[r2SCAN] rhombohedral C2 N3 Si2 V3 (space group R3m) (remark: doubtful): mass density = 5.127 g/cc, ⟨dNN⟩ = 1.956 Å, unit-cell edge length a = 2.902 Å, c = 36.65 Å, mean bond length between the Si site and its 6 nearest neighbours = 2.026 Å